Q: What does r2SCAN+rVV10 give for the reaction Zn-O + H2 → Zn-H + H-O of one molecule with one Zn-O bond in amorphous Zn2SiO4 (at one 2.01 Å bond picked for a low product, with the attacked Zn bonded to 5 O, and the leaving O to 1 Si and 2 Zn at angles of 95° and 140° to the bond, at the transition state) (remark: a learned potential made the glass; other bonds change too; reducing the cations instead may be far more favourable)?
A: The partial charge of the attacked zinc from Bader analysis is 1.27 e, the Bader charge on the leaving O atom is -1.44 e, the Bader charge q of the attacking H from the incoming molecule is -0.33 e and the QTAIM charge of the transferred H atom is 0.39 e.